Computed values

## Zr3Te, (110) film, about 10 Å thick, with S for the outermost Te
HISS results
calculated bandgap energy: 0.00 eV

## LaNiRuGe2 [I-4m2]
SevenNet-l3i5 (machine-learned potential) results
remark: without LO-TO splitting
highest-frequency Γ mode without LO–TO splitting: 256 cm^-1